First-principles data

Calculations on an Ag<sub>Cu</sub> center (site 2 of 2) in monoclinic Cu<sub>2</sub>GaAlS<sub>2</sub>Se<sub>2</sub> (space group C2) (1 in 10) with HSE yield a computed largest spacing between adjacent energy levels near the Fermi level of 2.143 eV and a computed HOMO-LUMO energy gap ΔE<sub>HL</sub> of 2.143 eV.
Calculations on the monoclinic Zr<sub>6</sub>C<sub>5</sub>(110) surface (space group C2/m) (14.2 Å film) with GGA-PBEsol yield a surface energy γ of 2.59 J/m^2.
With r²SCAN, we obtain for SrCuCo2F8 (space group Cmmm) a total magnetic moment per atom of 0.58 μ_B/atom.
Calculations on W substituting for V in K3VO8 (space group I-42m) (1 in 4) with r²SCAN+rVV10 yield a net spin magnetization integrated over the cell of 1 μB and a maximum local spin moment of 0.480 μB.
With GGA-PBEsol, we obtain for the tetragonal MgHg<sub>4</sub>Se<sub>5</sub>(100) surface (space group I-4m2) (4.3 Å film) a surface energy γ of 0.20 J/m^2.
Calculations on a neutral He<sub>i</sub> center in tetragonal Pd<sub>9</sub>Ag<sub>2</sub>Sn (space group P4/mmm) (24-atom cell, from the pure elements) with SevenNet-l3i5 (machine-learned potential) yield a formation energy E<sub>f</sub> of 1.74 eV.
Calculations on a neutral Cr vacancy (next to 4 C and 2 N) in CrTiCN (space group P-1) (32-atom cell) with HSE yield an electronic density of states near the Fermi level (within about 0.4 eV) of 0.119 states/eV per atom, a spin polarization near the Fermi level of -4.06 %, a net spin magnetization integrated over the cell of 1.524 μB and a maximum local spin moment of 2.425 μB.
Calculations on Ta substituting for Ni in Ni (space group Fm-3m) (1 in 27) with MGGAC yield an electronic density of states near the Fermi level (within about 0.4 eV) of 1.043 states/eV per atom, a spin polarization near the Fermi level of -69.94 %, a net spin magnetization integrated over the cell of 16.55 μB and a maximum local spin moment of 0.821 μB.
Calculations on a neutral Sb interstitial in Sc4C2SbP (space group P-6m2) (32-atom cell) with r²SCAN yield an electronic density of states near the Fermi level (within about 0.4 eV) of 0.199 states/eV per atom.
Calculations on orthorhombic Sc<sub>10</sub>TaGe<sub>5</sub> (space group Amm2) (middle pair) with r²SCAN yield an a of 11.78 angstrom, a cell length b of 13.92 angstrom, a c-axis lattice parameter of 7.972 angstrom and a minimum distance between the two tantalum atoms of 4.183 angstrom.
Calculations on rhombohedral Al<sub>5</sub>P<sub>2</sub>AsSb<sub>2</sub> (space group R3m) with HSE yield a volume of 24.3 Å³/atom.
With optB88-vdW, we obtain for a Hf<sub>Sc</sub> center (site 1 of 3) in trigonal Sc<sub>3</sub>ZrGe<sub>2</sub>C<sub>2</sub> (space group P3m1) (1 in 12) (remark: doubtful: it includes the strain energy of another functional's geometry) an energy of substitution of -0.35 eV.
Calculations on tetragonal Sc<sub>4</sub>PdPt<sub>17</sub>Bi<sub>2</sub> (space group I4mm) with HISS yield an electronic density of states near the Fermi level (within about 0.4 eV) of 0.379 states/eV per atom.
Calculations on a Zn<sub>Pd</sub> center in cubic VPd<sub>12</sub> (space group Im-3) (1 in 24) with WC (remark: doubtful: it includes the strain energy of another functional's geometry) yield an energy of substitution of -1.25 eV.
With MACE-MPA-0 (machine-learned potential), we obtain for the tetragonal La<sub>2</sub>Sc<sub>4</sub>Ge<sub>3</sub>O<sub>2</sub>(101) surface (space group I4/mmm) (12.6 Å film) a surface energy γ of 1.09 J/m^2.
Calculations on Ni substituting for Ag (site 2 of 2) in Ag2GaBO4 (space group I-4) (25% Ni) with PBEsol+SOC yield a net spin magnetization integrated over the cell of 1.045 μB, a maximum local spin moment of 0.987 μB and a maximum magnitude of the site-projected orbital moment of 0.218 μB.